Computed values

When As replacing Si at the (211) twin in C11b-structured MoSi2 (substitutional at a Si site 3.4 Å from the GB plane, one solute per 0.85 nm²) is calculated with r2SCAN (remark: not checked against measurements), the segregation energy from a substitutional site in bulk MoSi2 (negative if bound) is 0.02 eV.